Calculated properties

Ga3PAs2 (Cc) by GFN1-xTB (tight binding) => volume per atom 23 Å3/atom
KScSn2O6 (Amm2) by DFT (r2SCAN) => volume per atom 13 Å3/atom